## Cd2Ti4SiC [P2/m], 1 + 1 superlattice
PET-OMAD-S (machine-learned potential) results
bulk modulus K: 84 GPa